First-principles data

ordered Hf<sub>2</sub>NiAs<sub>0.25</sub>P<sub>0.75</sub> (Cm) was studied in optB88-vdW (remark: doubtful: it includes the strain energy of another functional's geometry), where its mixing enthalpy with respect to P21/m Hf<sub>2</sub>NiP and P21/m Hf<sub>2</sub>NiAs equals 2.520 meV atom⁻¹.